Simulation summary

formula	space group	system	functional	remark	result
reaction Ni(Me-amd)* → Ni* + Me-amd* on Al-terminated Ni2Al3(10-11)	-	Me-amd: N,N'-dimethylacetamidinate	harmonic transition-state theory on optB88-vdW//rev-vdW-DF2	the same calculation in rev-vdW-DF2 missed its lab check on barriers	log10 k_fwd (s⁻¹) at 200 °C 6.6; log10 k_fwd (s⁻¹) at 300 °C 7.7; log10 k_fwd (s⁻¹) at 400 °C 8.4; log₁₀(k_−1/s⁻¹), reverse step, per site with θ = 1 for each reacting adsorbate, T = 300 °C 5.2
Ag	Fm-3m, no. 225	substitutional Ru on the Ag site at the 1/2⟨110⟩ edge dislocation, b = 1/2⟨110⟩, line direction ⟨112⟩, slip plane (111), defect spacing of 9.9 Å along the line	PBEsol	-	nearest-neighbor distance of Ru in the bulk 2.83 angstrom; Löwdin charge of Ru in the bulk -0.36 e
hydroxylated (-111) surface of monoclinic HfO2, with 2.3 terminal and 2.3 bridging OH per square nanometre	-	ordered monolayer of the aminosilane C16H37NSi (O-H* + R-SiMe2(NMe2) → O-SiMe2R* + HNMe2, R = dodecyl), areal density 2.29 nm⁻², 1-molecule supercell	optB88-vdW on rev-vdW-DF2 geometries	this kind of calculation missed its lab check; such changes were mostly too negative	Φ_coated − Φ_uncoated (step in E_vac at zero band bending) -0.38 eV
tetragonal GeO2	-	F-N pair (F_O–N_O), charge +1, spin 1/2, about C2v symmetry, nucleus: Ge with 5 O at 1.86 to 1.88 Å and 1 N at 1.97 Å, 1.97 Å from the atom with the most spin	r²SCAN on HSE06 geometries	-	⁷³Ge NQCC (eQV_zz/h) -11.8 MHz; N↑ − N↓ in the atom's Voronoi cell -0.009 electrons
α-cristobalite SiO2(101) with 4.9 single silanols per nm²	-	band of the Hf-O stretch of OH bonded to Hf (the 3rd highest in wavenumber of 3 such; one mode per cell) at the reacting site after the step O-Hf(C5H5)(OH)2* + H2O → O-Hf(OH)3* + CpH (earlier: HfCp(NMe2)3 binds at O-H and loses NMe2 as HNMe2, then H2O replaces the grafted group's NMe2 with OH, releasing HNMe2 (twice)), 1.6 nm² cell	rev-vdW-DF2	such values missed their lab check in r2SCAN+rVV10; the product may have lower forms; less sure, as it couples to atoms that were held	harmonic vibrational wavenumber ν̃ 562 1/cm
protolysis reaction PtF6(g) + CH3CH(CH3)OH(g) → Pt(CH3CH(CH3)O)F5(g) + HF(g)	-	-	ωB97M-V on a saddle from the learned potential OrbMol-v2	not checked against measurements; DFT didn't confirm this saddle; strong spin-orbit coupling is left out	electronic energy of the transition state for step 1 of 2 with respect to the separated reactants, triplet pathway -54.5 kJ/mol
restructured clean m-ZrO2(001) after adsorption of 8.4 HBr molecules per nm²	-	surface area of 1.07 nm² per cell	r²SCAN+rVV10	a rebuilt layer, which a real surface needn't reach; from a provisional projection	initial-state average ICOHP of the back bonds to Zr left unbroken, for surface O that gains 1 added H neighbours -6.22 eV; ICOHP_avg,after of retained O–Zr back bonds for surface O coordinated by 1 added H -4.11 eV
SiH2 adsorbed on the Si-terminated Mo3Si(110) surface pre-covered by 4.4 Cl nm⁻²	-	in-plane cell area 1.35 nm²	RPBE//rev-vdW-DF2	the same calculation in rev-vdW-DF2 missed its lab check on clean surfaces	formation energy ΔEf with respect to gaseous SiH4 and H2 -0.75 eV; ΔE_ads relative to the clean surface (positive = weaker adsorption) -0.15 eV